First-principles data

compound; system; method; remark; Bader partial charge on the reacting N atom in the transition-state structure [e]; Bader partial charge on the reacting H atom in the transition-state structure [e]; Bader partial charge on the reacting Hf atom in the transition-state structure [e]; Bader partial charge on the reacting C atom in the transition-state structure [e]
amorphous Si3N4 with 4.3 NH2 and 4.3 NH per nm²; "reaction N-H* + HfCp2Me2 → N-Hf(C5H5)2Me* + CH4 (HfCp2Me2 = bis(cyclopentadienyl)dimethylhafnium) at a full inhibitor layer of acetic acid (bound by AcOH + NH2* → C2H3O2* + NH3; 4.3 per nm²), less one molecule per cell,, 1.16 nm² cell"; r2SCAN+rVV10; "one patch of a glass that a learned potential made; the slab has a lower form"; -2.13; 0.35; 2.20; -0.46